Task: estimate the PBEsol result for CmPt2 [Fd-3m] (at 6 GPa).
Answer: volume 17.9 Å³ per atom

Q: What does r²SCAN give for TiPtSi [No. 62]?
A: The volume is 14.8 Å³ per atom.

Q: What does EAM (force field) give for Ni3Ag [I4/mmm]?
A: The volume is 12.8 Å³ per atom.

Task: estimate the HSE06 result for Ba4Hg2AsP3 [No. 1] (P1 ordering, 44% unlike pairs).
Answer: volume 31.1 Å³ per atom